First-principles data

[ωB97M-V//ωB97X-D3(BJ)] gaseous Mg(OH)(acac), name: (acetylacetonato)(hydroxo)magnesium: weight of C-centered 2p orbitals in the vertical-ionization hole orbital = 61 %, weight of O-centered 2p orbitals in the vertical-ionization hole orbital = 33 %, rms radius of the hole orbital for vertical ionization = 1.7 Å